First-principles data

formula  space group  functional  electronic DOS in a window of about ±0.2 eV centered on the Fermi energy [states/eV per atom]  average band velocity magnitude at E$_F$ [10⁵ m/s]  spin polarization around the Fermi energy [%]  maximum spin magnetic moment on a single atom [μB]
Pd$_2$MnGa  Fm$\bar{3}$m  WC  0.486  6.282  -19.89  3.663